Simulation summary

crystal, symmetry, system, theory, result, observed
AgPbSeF, P4/nmm, -1% biaxial strain in the (001) plane, N12, volume 19.6 Å³ per atom, -
SiC, P3m1, +3% uniaxial strain along [11-20], PBEsol+D3(BJ), theoretical smallest direct gap 2.900 eV, "unstrained SiC (cubic, F-43m): smallest direct gap 6.0 eV (300 K)"